Task: estimate the r2SCAN+D4 result for In substituting for Cd (site 5 of 6) in MgCd6Se3Te4 (R3m) (1 in 18).
Answer: substitution energy 0.83 eV

Q: What does vdW-DF3-opt2 give for Pd substituting for Sn in L12 Pt3Sn (Pm-3m) (1 in 8)?
A: The substitution energy is 1.74 eV.

Task: estimate the DFT-HSE06 result for Fe substituting for Cr in La2Cr2C3 (C2/m) (1 in 8) (remark: doubtful: it includes the strain energy of another functional's geometry).
Answer: substitution energy 0.69 eV

Task: estimate the DFT-r2SCAN result for Nb substituting for Sn in rock-salt SnTe (Fm-3m) (1 in 16).
Answer: substitution energy 0.91 eV

Q: What does PET-OMat-S (machine-learned potential) give for Sc replacing Zr in rock-salt ZrC (1 out of 16)?
A: The substitution energy is 1.03 eV.

Task: estimate the DFT-PBEsol result for In substituting for Zn (site 4 of 7) in CdZn7S8 (Pm) (1 in 14).
Answer: substitution energy 1.80 eV

Q: What does MACE-MPA-0 (machine-learned potential) give for Cu replacing In in InSiTe3 (P-31m, No. 162) (1 out of 6) (remark: doubtful: it includes the strain energy of another functional's geometry)?
A: The substitution energy is 1.45 eV.

Task: estimate the DFT-PBEsol result for Ge replacing Ga in Ba2GaSn6 (Fm-3m, No. 225) (1 out of 4).
Answer: substitution energy 0.26 eV

Task: estimate the SevenNet-l3i5 (machine-learned potential) result for Mn substituting for Ta (6-fold site) in Zr2Ta4C5Si (Pm) (1 in 8).
Answer: substitution energy 2.73 eV

Q: What does r2SCAN+SOC give for Ca replacing Sr in Sr2PtNSb (P4/mmm, No. 123) (1 out of 12)?
A: The substitution energy is 0.16 eV.

Q: What does DFT (LDA) give for As replacing Ge in GaGeSb (P-3m1, No. 164) (1 out of 8) (remark: doubtful: it includes the strain energy of another functional's geometry)?
A: The substitution energy is 0.45 eV.

Q: What does PET-OMAD-S (machine-learned potential) give for Ti substituting for V in V2WB6 (P6/mmm) (1 in 6)?
A: The substitution energy is -1.22 eV.

Q: What does DFT-PBEsol give for Nb replacing Th in K2BaThS4 (P2/m, No. 10) (1 out of 4)?
A: The substitution energy is 4.18 eV.

Task: estimate the DFT-PBEsol result for Pb substituting for Cu in stannite Cu2HgGeS4 (I-42m) (1 in 8).
Answer: substitution energy 1.58 eV

Task: estimate the PET-OMAD-S (machine-learned potential) result for Ge substituting for Sn in PtAu2Sn3 (R-3c) (1 in 12).
Answer: substitution energy 0.53 eV

Q: What does DFT-HSE06 give for a Cl substitutional (site 1 of 3) in open-framework Si (Si24) (1 out of 60)?
A: The substitution energy is 2.46 eV.

Task: estimate the DFT-PBEsol result for Ru replacing Rh in EuRhAl4Si2 (P4/mmm, No. 123) (1 out of 4).
Answer: substitution energy 0.83 eV

Q: What does PET-OMat-S (machine-learned potential) give for Ru substituting for Ta in Ba2BiTaO6 (C2/m) (1 in 4)?
A: The substitution energy is 7.18 eV.

Q: What does DFT-PBEsol give for Ga substituting for Al (next to 6 Al and 6 Cu) in NiCu2Al2 (R3m) (1 in 14)?
A: The substitution energy is 0.12 eV.

Task: estimate the DFT (LDA) result for Ru replacing Fe in FePd7 (Fm-3m, No. 225) (1 out of 4) (remark: doubtful).
Answer: substitution energy 1.07 eV

Task: estimate the DFT-PBEsol result for O replacing F in RaFAt (P4/nmm, No. 129) (1 out of 8).
Answer: substitution energy 3.52 eV

Q: What does DFT-PBEsol give for Ta replacing Ba in trigonal BaSi2 (1 out of 9)?
A: The substitution energy is 2.87 eV.

Task: estimate the DFT-PBEsol result for P replacing N in Sc3N2 (P-3m1, No. 164) (1 out of 14).
Answer: substitution energy 2.54 eV

Task: estimate the DFT-r2SCAN result for Al substituting for Ge in TiCoGe (Pnma) (1 in 8).
Answer: substitution energy 0.69 eV